r2SCAN+U predicts that Sr₆MgFe₂WO₁₄ in P4, tetragonal has an incompressibility of 131 GPa.
DFT-r2SCAN predicts that Rb2CaHgF6 in P21/c has a mean atomic volume of 17.9 Å³ per atom.
DFT-r2SCAN predicts that MgIn₁₄RuO₂₄ in C2, monoclinic (remark: the magnetic order is undecided) has a net magnetization of 0.05 μB/atom.
DFT-PBEsol predicts that Mo3Ir in Pm-3n has a net magnetization of 0.00 μB/atom.
DFT-r2SCAN gives TaW₆Pt in P4/nmm, tetragonal (remark: with spin-orbit coupling) an E_hull (compound itself excluded from the hull) of 31 meV/atom.
r2SCANh gives TlGa₂₆SbAs₂₆ in F4̄3m, cubic a calculated band gap of 1.28 eV.
DFT-r2SCAN predicts that TaPd₆Al in P4/mmm, tetragonal has an incompressibility of 202 GPa.
DFT-r2SCAN gives the (001) surface of NiCu11Ge3Sb in P21/m (remark: on the NiCuGeSb side of (001), next to Ni) a r²SCAN barrier height ΔE‡ for dissociating adsorbed H₂ of 0.24 eV and a TS energy for H₂ bond scission calculated with the r2SCAN meta-GGA of -0.05 eV.
G0W0 with spin-orbit coupling predicts that Ba₂PbTiO₆ in Cm, monoclinic has a calculated band gap of 2.50 eV.
DFT-r2SCAN gives a (001) slab of LiCaB₉ in C2/m, monoclinic a specific surface energy of 1.91 J m⁻².
DFT-r2SCAN predicts that the (11-20) surface of Ga23Si2As12P11 in P3m1 has a specific surface energy of 0.79 J m⁻².
DFT-HSE06 gives KLiSiAs2 in Fddd a calculated band gap of 1.73 eV.
DFT-r2SCAN gives a (001) slab of Sr₃Ca₄O₅(O₂)₂ in I4/mmm, tetragonal a specific surface energy of 0.25 J m⁻².
HSE06, as a correction to r2SCAN predicts that a (010) slab of Gd₂GaAlO₆ in P2₁/c, monoclinic (against: GaN) has an ionisation energy calculated with HSE06 of 7.70 eV and a HSE06 electron affinity of 0.88 eV.
Measurements on CdSnO3 (R-3) find a band gap of 3.07 eV (ilmenite). evGW0 predicts that ilmenite CdSnO₃ has a calculated band gap of 3.26 eV.
DD-RSH-CAM with spin-orbit coupling predicts that Ca₂MgTe₃ in P6₃/mmc, hexagonal has a calculated band gap of 2.64 eV.
PET-MAD corrected by r2SCAN+U, by classical dynamics gives YBi₂SbO₆ in P2/c, monoclinic (element: O, temperature: 1200, vacancies: 2) a log10 of the O tracer diffusion coefficient (or its upper bound) at 1200 K with 2% O vacancies, from MD with a DFT-corrected potential of -5.91 cm²/s, a log O-ion conductivity (or upper bound) at 1200 K with 2% O vacancies of -0.49 log₁₀ of S/cm and an Arrhenius activation energy of oxygen diffusivity with 2% of oxygen sites unoccupied from MD simulations using a DFT-corrected machine-learning potential of 0.80 eV.
r2SCAN+D4 predicts that the (101) surface of (C16H17ONSe)(C16H17O2N) in P1 has a specific surface energy of 0.14 J m⁻².
DFT-PBEsol gives a (011̄8) slab of Hf₂Zr₅B₄N₄ in R3̄m, rhombohedral an electron work function of 3.35 eV.
DFT-r2SCAN gives Hf₃Os₂Au₂ in I4/mmm, tetragonal a calculated band gap of 0.00 eV.
DFT-r2SCAN predicts that HfNbO3N in P21 has a net magnetization of 0.00 μB/atom.
DFT-r2SCAN gives a (101̄) slab of Pt₂Sc₂O₇ in C2/c, monoclinic a specific surface energy of 1.32 J m⁻².
DFT-r2SCAN gives a (100) slab of CaLaGaHfO₆ in Pc, monoclinic a specific surface energy of 1.38 J m⁻².
DFT-r2SCAN predicts that Pt₃Al₂Si₄ in P3̄m1, trigonal has a mean atomic volume of 16.2 Å³ per atom.